{"compound": "NH3/graphene (one molecule, free-standing sheet, one C6 ring missing, 6 rim C replaced by O)", "method": "RPBE-D3(0) on r2SCAN+rVV10 geometries", "remark": "r2SCAN+rVV10 missed its lab check on the few such cases measured; partly strain, at r2SCAN+rVV10's lattice constant", "saddle-point energy for passage through the sheet, referenced to the gas phase [eV]": 0.412, "permeation barrier height E(TS) − E(physisorbed) [eV]": 0.62}
{"compound": "one Cl2 molecule on free-standing monolayer h-BN with a ten-atom hole (two fused rings) whose 8 rim atoms each carry one H", "system": "the relaxed defect's two sides differ, and one is called the upper", "method": "HSE06-D3(BJ) on r2SCAN+rVV10 geometries", "remark": "r2SCAN+rVV10 missed its lab check on the few such cases measured; the molecule can also react with the sheet; partly strain, at r2SCAN+rVV10's lattice constant", "saddle-point energy for passage through the sheet, referenced to the gas phase [eV]": 0.247, "barrier to pass through the sheet from its physisorption well on the upper side [eV]": 0.45, "maximum energy along the penetration path relative to the in-pore well [eV]": 0.127}